{"compound": "wurtzite aluminum nitride", "system": "pair made of a Ge dopant on an Al site and a Ge dopant on an Al site, charge +1, spin 1/2, about Cs symmetry, nucleus: Al with 4 N at 1.87 to 1.89 Å, 3.17 Å from the atom with the most spin, mean of 2 alike", "method": "HSE06", "remark": "this charge is never the stable one", "quadrupole coupling constant CQ(²⁷Al) [MHz]": -2.54, "asymmetry parameter η": 0.43, "local spin population from Voronoi analysis [electrons]": 0.004, "site-projected net spin of s character (PAW sphere) [electrons]": -0.001, "atomic p spin population ρp (PAW sphere) [electrons]": -0.001}
{"compound": "sapphire (alumina)", "system": "pair made of a Hf dopant on an Al site and an O vacancy defect, charge -1, spin 1, about C1 symmetry, nucleus: Al with 5 O at 1.88 to 2.02 Å, 3.02 Å from the atom with the most spin", "method": "HSE06", "remark": "the ground state is unsure", "quadrupole coupling constant CQ(²⁷Al) [MHz]": -5.57, "asymmetry parameter η": 0.54, "local spin population from Voronoi analysis [electrons]": 0.095, "site-projected net spin of s character (PAW sphere) [electrons]": 0.014, "atomic p spin population ρp (PAW sphere) [electrons]": 0.013, "atomic d spin population ρd (PAW sphere) [electrons]": 0.006}